DFT results

| compound | symmetry | case | functional | remark | net moment [μB/atom] | expt. |
|---|---|---|---|---|---|---|
| GaGdO₃ | #221 | - | TPSSh | - | 1.4 | - |
| Fe₃Co₅ | #65 | - | WC | - | 2.1 | - |
| MgCu2-type Fe₂Zr | - | biaxially strained by -1.5% in the (001) plane, cell otherwise fixed | r²SCAN | - | 1.1 | unstrained Fe2Zr (MgCu2 type, Fd-3m): saturation moment per atom = 1.03 μB |
| CMn2 | P-3m1 | - | AM05 | - | 1.2 | - |
| FeLa₂LiO₆ | #148 | under uniaxial strain of +1.5% in the [0001] direction, other dimensions fixed | HISS | not the ground state | 0.3 | - |
| NaCl-type CrC | - | -2% isotropic strain within the (001) plane | AM05 | doubtful | 0.0 | - |
| SnAl₂Mn₃ | #65 | - | LDA (VWN) | - | 1.1 | - |
| Fe3Co2 | I4/mmm | - | GGA-PBEsol | - | 2.2 | - |